With LDA, we obtain for a (0001)-cut slab of Ru2Co5 (film thickness ~14 Å, {111}-oriented with respect to the parent cubic axes, Ir in place of the outermost Ru) a theoretical band gap of 0.00 eV.
With HSE06, we obtain for a (0 1 0)-oriented monoclinic Zr2IrP surface (space group P2_1/m, No. 11) (slab thickness = 5.7 Å) a D(E) averaged from about 0.2 eV below to about 0.2 eV above E_F of 0.602 states/eV per atom.
With PBEsol, we obtain for a (0 0 1)-oriented tetragonal BaPt4In6 surface (space group I-42m, No. 121) (slab thickness = 5.0 Å) a γ_surf of 1.07 J/m^2.
Calculations on a neutral vacancy on the Al sublattice (site 1 of 4) in monoclinic Ga3Al4As7 (space group Cm, No. 8) (28-atom supercell, elemental reference states) with SCAN+rVV10 (remark: doubtful: it includes the strain energy of another functional's geometry) yield a formation energy of 4.29 eV.